Simulation summary

formula  space group  system  functional  remark  result
Tl8Cd3Zn9Te16  P2  -  r²SCAN  -  magnetic moment per atom 0.00 μ_B/atom
N7 Ti8  Fm3̄m, no. 225  -  r²SCAN  -  B_0 264 GPa
Co1 Re1 Tb1  Cmcm, no. 63  -  r²SCAN  4f moments left out; the magnetic order is undecided  magnetic moment per atom 0.03 μ_B/atom
beta-AgGaO₂  -  -  strained cells' stresses (r2SCAN)  -  AMSET input longitudinal modulus 133 GPa
Mg4RhAu6Ga6  Im-3m  -  r²SCAN  -  formation energy from the elements -0.43 eV per atom
Mg3 Nb6 O11  P3̄m1, no. 164  -  Boltzmann equation in the hybrid HSE06  -  wave-like tunneling fraction of κ_L at 300 K from the Boltzmann transport equation with HSE06 1.74 %; highest-to-lowest directional ratio of lattice thermal conductivity κ_l at 300 K obtained by solving the BTE with HSE06 1.22; min. principal κ_L (300 K, BTE, HSE06) 17.13 W/m-K; mean relative phonon linewidth at 300 K (BTE, HSE06) 0.73 %; κ_l,avg (HSE06, T = 300 K) 19.7 W/m-K
Be7 N6 Si1  R3̄m, no. 166  temperature: 300  Boltzmann equation in r2SCAN  -  mean phonon Γ/ω at 300 K (r2SCAN BTE) 9.32 %
LiB2C2  P-3m1  -  r²SCAN  -  formation energy from the elements -0.04 eV per atom
Sc2GaSi  P21/m  -  r²SCAN  -  electrical resistivity of a square nanowire 8 nm wide at 300 K (r2SCAN, with any SOC correction) 18.3 micro-ohm cm; electron transport relaxation time τ_tr at 300 K (Drude model, r2SCAN, incl. any SOC correction) 14.5 fs; electrical resistivity due to phonon scattering at 77 K in the Ziman approximation, using r2SCAN with any correction for spin-orbit interaction 2.78 micro-ohm cm; bare plasma frequency from the r2SCAN functional, after any correction for spin-orbit effects 3.61 eV; phonon-limited TCR at 300 K (r2SCAN, including any SOC correction) 0.388 % per K; electrical resistivity anisotropy ratio (max/min) 5.45
Ba2 Hf1 La2 Mg3 Nd2 O18 Ta2  P2₁/c, no. 14  temperature: 600  Boltzmann equation in r2SCAN  -  avg. lattice thermal conductivity (LTC) at 600 K with the r2SCAN meta-GGA 1.45 W/m-K; mean phonon Γ/ω at 600 K (r2SCAN BTE) 7.37 %; wave-like tunneling fraction of the lattice thermal conductivity at 600 K from the Boltzmann transport equation with r2SCAN 52.78 %
Au1 Ba1 Pt2(0001) surface  R3̄m, no. 166  -  GGA-PBEsol  -  surface energy per unit area 0.81 J m-2
Ag1 P3 Si2  Imm2, no. 44  -  r2SCAN+rVV10  -  formation energy from the elements -0.15 eV per atom
CdBe5Se6  P31m  carriers: holes  full matrix elements in PBEsol, on HSE06's bands  -  full-matrix-element hole mobility 150 cm²/Vs
Ac1 Mg1 Sb2(0 1 0) surface  Pbcm, no. 57  -  r2SCAN+rVV10  -  surface energy per unit area 0.69 J m-2
Al2 N1 Si1 Zr3  Fd3̄m, no. 227  -  r²SCAN  -  volume 15.9 Å^3/atom
Al2 La8 O51 W14  P3̄, no. 147  -  r²SCAN  -  calculated bandgap energy 0.00 eV